## HgSe (R3m), P-for-Se substitution, -1.2% biaxial strain in the (111) plane, 1/16 doping
MACE-MPA-0 (machine-learned potential) results
ΔE_sub: 0.74 eV

## ordered Sc0.5In0.5N (R-3m), neutral missing Sc atom, 32-atom supercell
PBE results
remark: doubtful
total spin moment per cell: 0.242 μ_B
highest spin moment of any atom: 0.051 μ_B

## BiSrBaCl (P4/mmm), neutral interstitial H atom, 32-atom supercell, elemental reference states
PBEsol results
remark: doubtful
formation enthalpy: -0.05 eV

## Sr2N (R-3m), (11-20) surface, 5.7 Å film
PBEsol results
electron work function: 2.32 eV